Calculated properties

Q: What does GGA-PBEsol give for a neutral V(Ga) center (site 2 of 4) in Al₄Ga₄N₇P [Cm] (32-atom cell) (remark: doubtful: the moment doesn't fit the electron count, so bands are partly filled on this k-mesh)?
A: The net spin moment of the cell is 1.984 μB and the largest spin moment on one atom is 0.441 μB.

Task: estimate the r²SCAN+rVV10 result for a neutral Po vacancy in Cs2PoBr6 [Fm-3m] (36-atom cell).
Answer: net spin moment of the cell 4 μB and largest spin moment on one atom 0.595 μB

Q: What does r²SCAN give for a Ga(C) center in NaHCN₂ [Pbcm] (1 in 8)?
A: The net spin moment of the cell is 1 μB and the largest spin moment on one atom is 0.569 μB.

Q: What does HSE give for a neutral V(Fe) center in Fe₂Mg [Fd-3m] (24-atom cell) (remark: doubtful)?
A: The net spin moment of the cell is 42.59 μB.

Q: What does r²SCAN give for Bi substituting for Te (site 6 of 6) in Cd5Zn2STe6 [P1] (1 in 12) (remark: doubtful)?
A: The net spin moment of the cell is 0.333 μB and the largest spin moment on one atom is 0.073 μB.

Q: What does mBEEF give for a Na(Lu) center (site 2 of 2) in X1-LSO (1 in 8)?
A: The net spin moment of the cell is 2 μB and the largest spin moment on one atom is 0.513 μB.

Q: What does GGA-PBEsol give for a neutral V(Al) center (site 3 of 4) in ordered Ga₀.₁₂₅Al₀.₈₇₅N [Fmm2] (48-atom cell) (remark: doubtful: the moment doesn't fit the electron count, so bands are partly filled on this k-mesh)?
A: The net spin moment of the cell is 0.590 μB and the largest spin moment on one atom is 0.056 μB.

Q: What does r²SCAN+rVV10 give for a neutral V(Cl) center in CdCl₆CrTl [P312] (27-atom cell)?
A: The net spin moment of the cell is 10 μB and the largest spin moment on one atom is 3.545 μB.